DFT results

When Ag2Zn3 in P-3m1 is calculated with PET-MAD-S 1.6 (machine-learned potential), the Hill shear modulus is 20.34 GPa, the Hill-averaged Young's modulus is 56.24 GPa, the second-order elastic constant C11 is 105.7 GPa, the second-order elastic constant C12 is 68.61 GPa, the second-order elastic constant C13 is 51.07 GPa and the second-order elastic constant C33 is 174.7 GPa.

When NaK2F3 in I4/mmm is calculated with DFT-LDA, the Hill shear modulus is 25.29 GPa, the Hill-averaged Young's modulus is 64.78 GPa, the second-order elastic constant C11 is 81.17 GPa, the second-order elastic constant C12 is 47.52 GPa and the second-order elastic constant C13 is 18.31 GPa.

When Ba2Ta2Se2OF2 in I4/mmm is calculated with MACE-MPA-0 (machine-learned potential), the Hill shear modulus is 36.26 GPa, the Hill-averaged Young's modulus is 95.04 GPa, the second-order elastic constant C11 is 171.3 GPa, the second-order elastic constant C12 is 72.17 GPa, the second-order elastic constant C13 is 53.31 GPa and the second-order elastic constant C33 is 94.13 GPa.

When KNaIn2I3Br in Pm is calculated with PET-OMAD-S (machine-learned potential), the Hill shear modulus is 5.92 GPa, the Hill-averaged Young's modulus is 15.64 GPa, the highest Γ-point phonon frequency of the simulation cell is 134.3 cm⁻¹, the ΔE_mix vs. P2/m KNaIn2I4 and P2/m KNaIn2Br4 is 6.752 meV per atom, the ν_VRH is 0.320 and the polycrystalline longitudinal sound velocity is 2.326 km s⁻¹.

We ran GGA-PBEsol on InAl2NAs2 in I-4m2 and found that its Hill shear modulus is 35.04 GPa, its Hill-averaged Young's modulus is 92.44 GPa, its second-order elastic constant C11 is 148.5 GPa, its second-order elastic constant C12 is 71.25 GPa, its second-order elastic constant C13 is 66.29 GPa and its second-order elastic constant C33 is 91.14 GPa.

When Ta3Cd in Cmmm is calculated with PET-OMAD-S (machine-learned potential), the Hill shear modulus is 45.28 GPa, the Hill-averaged Young's modulus is 123.4 GPa, the ν_VRH is 0.363, the polycrystalline longitudinal sound velocity is 3.740 km s⁻¹, the isotropic aggregate VS is 1.734 km s⁻¹ and the Debye temperature from elastic constants is 221.6 K.

We ran SevenNet-l3i5 (machine-learned potential) on Rb2MnCl5Br in I4mm and found that its Hill shear modulus is 5.09 GPa, its Hill-averaged Young's modulus is 13.31 GPa, its second-order elastic constant C11 is 20.32 GPa, its second-order elastic constant C12 is 5.80 GPa, its second-order elastic constant C13 is 9.16 GPa and its second-order elastic constant C33 is 14.83 GPa.

When B4NP2As in Cm is calculated with GGA-PBEsol, the Hill shear modulus is 146.1 GPa, the Hill-averaged Young's modulus is 346.9 GPa, the ν_VRH is 0.187, the empirical-model Hv is 22.06 GPa and the polycrystalline longitudinal sound velocity is 9.920 km s⁻¹.

We ran MACE-MPA-0 (machine-learned potential) on In5NP2As2 in R3m and found that its Hill shear modulus is 24.30 GPa, its Hill-averaged Young's modulus is 64.89 GPa, its second-order elastic constant C11 is 102.1 GPa, its second-order elastic constant C12 is 50.09 GPa, its second-order elastic constant C13 is 41.61 GPa and its second-order elastic constant C33 is 120.5 GPa.

When Ta4W5 in P-3m1 is calculated with MACE-MPA-0 (machine-learned potential), the Hill shear modulus is 110.9 GPa, the Hill-averaged Young's modulus is 297.5 GPa, the second-order elastic constant C11 is 452.3 GPa, the second-order elastic constant C12 is 235.1 GPa, the second-order elastic constant C13 is 247.2 GPa and the second-order elastic constant C33 is 443.9 GPa.

When Ag4SiGeSe6 in Cm is calculated with GGA-PBEsol, the Hill shear modulus is 13.63 GPa, the Hill-averaged Young's modulus is 37.83 GPa, the ν_VRH is 0.388, the polycrystalline longitudinal sound velocity is 3.619 km s⁻¹, the isotropic aggregate VS is 1.550 km s⁻¹ and the Debye temperature from elastic constants is 179.5 K.

When Cu4S3O in I-42m is calculated with MACE-MPA-0 (machine-learned potential), the Hill shear modulus is 7.59 GPa, the Hill-averaged Young's modulus is 21.96 GPa, the highest Γ-point phonon frequency of the simulation cell is 344.9 cm⁻¹, the ΔE_mix vs. P42/mmc CuO and P42/mmc CuS is 44.10 meV per atom and the ν_VRH is 0.447.

When CaGe in Cmcm is calculated with PET-OMAD-S (machine-learned potential), the Hill shear modulus is 34.94 GPa, the Hill-averaged Young's modulus is 84.18 GPa, the ν_VRH is 0.205, the polycrystalline longitudinal sound velocity is 4.911 km s⁻¹, the isotropic aggregate VS is 2.993 km s⁻¹ and the Debye temperature from elastic constants is 341.2 K.

When NaCl-type yttrium arsenide is calculated with DFT-LDA, the Hill shear modulus is 58.14 GPa, the Hill-averaged Young's modulus is 142.9 GPa, the second-order elastic constant C11 is 215.9 GPa, the second-order elastic constant C12 is 24.05 GPa, the second-order elastic constant C44 is 41.08 GPa and the highest Γ-point phonon frequency of the simulation cell is 208.8 cm⁻¹.

When Pb2SiS4 (lead thiosilicate) in Ama2 is calculated with PET-OMAD-S (machine-learned potential), the Hill shear modulus is 14.08 GPa, the Hill-averaged Young's modulus is 37.25 GPa, the ν_VRH is 0.323, the polycrystalline longitudinal sound velocity is 3.080 km s⁻¹, the isotropic aggregate VS is 1.576 km s⁻¹ and the Debye temperature from elastic constants is 182.6 K.

When Nb3C in Immm is calculated with SevenNet-0 (machine-learned potential) (remark: doubtful: the cell is unstable against strain in DFT), the Hill shear modulus is 43.90 GPa, the Hill-averaged Young's modulus is 121.9 GPa, the ν_VRH is 0.389, the polycrystalline longitudinal sound velocity is 5.590 km s⁻¹, the isotropic aggregate VS is 2.387 km s⁻¹ and the Debye temperature from elastic constants is 321.0 K.

When BaSrAlTaO6 in F-43m is calculated with r2SCAN meta-GGA, the Hill shear modulus is 114.0 GPa, the Hill-averaged Young's modulus is 283.5 GPa, the highest Γ-point phonon frequency of the simulation cell is 824.6 cm⁻¹, the ν_VRH is 0.243, the polycrystalline longitudinal sound velocity is 6.852 km s⁻¹ and the isotropic aggregate VS is 3.991 km s⁻¹.

When Mg3SeTe2 in I-4m2 is calculated with PET-MAD-S 1.6+D3(BJ) (machine-learned potential), the Hill shear modulus is 14.84 GPa, the Hill-averaged Young's modulus is 39.66 GPa, the second-order elastic constant C11 is 64.18 GPa, the second-order elastic constant C12 is 22.08 GPa, the second-order elastic constant C13 is 34.58 GPa and the second-order elastic constant C33 is 52.22 GPa.

We ran PET-OMAD-S (machine-learned potential) on Hf2ZrTi3Nb3Ga3 in Cmm2 and found that its Hill shear modulus is 25.57 GPa, its Hill-averaged Young's modulus is 71.45 GPa, its highest Γ-point phonon frequency of the simulation cell is 241.0 cm⁻¹, its ΔE_mix vs. P4mm HfTiNbGa and P4mm ZrTiNbGa is 0.019 meV per atom, its ν_VRH is 0.397 and its polycrystalline longitudinal sound velocity is 4.188 km s⁻¹.

We ran PET-OMAD-S (machine-learned potential) on CdGaSbSe in R3m and found that its Hill shear modulus is 21.17 GPa, its Hill-averaged Young's modulus is 55.45 GPa, its second-order elastic constant C11 is 82.18 GPa, its second-order elastic constant C12 is 33.34 GPa, its second-order elastic constant C13 is 28.88 GPa and its second-order elastic constant C33 is 90.79 GPa.

We ran PET-OMat-S (machine-learned potential) on TaIrCu4 in F-43m and found that its Hill shear modulus is 85.24 GPa, its Hill-averaged Young's modulus is 223.8 GPa, its second-order elastic constant C11 is 328.5 GPa, its second-order elastic constant C12 is 134.1 GPa, its second-order elastic constant C44 is 78.08 GPa and its ν_VRH is 0.312.

We ran MACE-MPA-0 (machine-learned potential) on K2SeO4 in I4/mmm and found that its Hill shear modulus is 25.37 GPa, its Hill-averaged Young's modulus is 61.27 GPa, its second-order elastic constant C11 is 113.6 GPa, its second-order elastic constant C12 is 20.64 GPa, its second-order elastic constant C13 is 15.73 GPa and its second-order elastic constant C33 is 34.06 GPa.

When K3Cu3P2 in R-3m is calculated with GGA-PBEsol, the Hill shear modulus is 14.03 GPa, the Hill-averaged Young's modulus is 36.52 GPa, the second-order elastic constant C11 is 51.21 GPa, the second-order elastic constant C12 is 14.25 GPa and the second-order elastic constant C13 is 22.16 GPa.

When ZrRhCoAl in F-43m is calculated with PET-OMat-S (machine-learned potential) (remark: not the ground state), the Hill shear modulus is 55.84 GPa, the Hill-averaged Young's modulus is 150.4 GPa, the second-order elastic constant C11 is 214.3 GPa, the second-order elastic constant C12 is 138.4 GPa, the second-order elastic constant C44 is 72.34 GPa and the ν_VRH is 0.347.

When InGaPBi in Cc is calculated with MACE-MPA-0 (machine-learned potential), the Hill shear modulus is 19.86 GPa, the Hill-averaged Young's modulus is 52.50 GPa, the ν_VRH is 0.322, the polycrystalline longitudinal sound velocity is 3.530 km s⁻¹, the isotropic aggregate VS is 1.809 km s⁻¹ and the Debye temperature from elastic constants is 196.3 K.

We ran GGA-PBEsol on Hg3S2Te in Imm2 and found that its Hill shear modulus is 14.54 GPa, its Hill-averaged Young's modulus is 39.94 GPa, its ν_VRH is 0.373, its polycrystalline longitudinal sound velocity is 3.038 km s⁻¹, its isotropic aggregate VS is 1.365 km s⁻¹ and its Debye temperature from elastic constants is 150.7 K.

When NaO3At in R3c is calculated with PET-MAD-S 1.6 (machine-learned potential), the Hill shear modulus is 22.37 GPa, the Hill-averaged Young's modulus is 57.69 GPa, the second-order elastic constant C11 is 80.50 GPa, the second-order elastic constant C12 is 31.84 GPa, the second-order elastic constant C13 is 31.55 GPa and the second-order elastic constant C33 is 62.93 GPa.

When Zr6Al3CN2 in C2/m is calculated with PET-OMAD-S (machine-learned potential), the Hill shear modulus is 75.54 GPa, the Hill-averaged Young's modulus is 188.4 GPa, the ν_VRH is 0.247, the polycrystalline longitudinal sound velocity is 6.308 km s⁻¹, the isotropic aggregate VS is 3.654 km s⁻¹ and the Debye temperature from elastic constants is 475.8 K.

We ran PET-OMat-S (machine-learned potential) on NbTaAl in Imma and found that its Hill shear modulus is 72.32 GPa, its Hill-averaged Young's modulus is 187.7 GPa, its ν_VRH is 0.298, its polycrystalline longitudinal sound velocity is 5.179 km s⁻¹, its isotropic aggregate VS is 2.779 km s⁻¹ and its Debye temperature from elastic constants is 354.0 K.

We ran PET-MAD-S 1.6 (machine-learned potential) on LiInP in P-3m1 and found that its Hill shear modulus is 33.85 GPa, its Hill-averaged Young's modulus is 83.06 GPa, its second-order elastic constant C11 is 98.98 GPa, its second-order elastic constant C12 is 25.45 GPa, its second-order elastic constant C13 is 26.70 GPa and its second-order elastic constant C33 is 100.7 GPa.

We ran PET-OMat-S (machine-learned potential) on NiCuIn4 in P4/mmm and found that its Hill shear modulus is 28.17 GPa, its Hill-averaged Young's modulus is 73.28 GPa, its second-order elastic constant C11 is 99.12 GPa, its second-order elastic constant C12 is 45.94 GPa, its second-order elastic constant C13 is 40.54 GPa and its second-order elastic constant C33 is 99.07 GPa.

We ran GGA-PBEsol on TaVN2 in P31m and found that its Hill shear modulus is 178.3 GPa, its Hill-averaged Young's modulus is 448.6 GPa, its second-order elastic constant C11 is 525.9 GPa, its second-order elastic constant C12 is 223.3 GPa, its second-order elastic constant C13 is 150.4 GPa and its second-order elastic constant C33 is 684.7 GPa.